First-principles data

compound	symmetry	case	functional	cell volume per atom [Å³/atom]
CaIrSn	No. 129	(001) plane strained biaxially by -1.5%	r2SCAN+SOC	22.7